crystal & symmetry & system & functional & mean atomic volume [A^3/atom] \\
\hline
ordered HgS$_{0.5}$Se$_{0.5}$ & Cm, no. 8 & +2.4% equibiaxial strain in (010) & PBEsol & 27.7 \\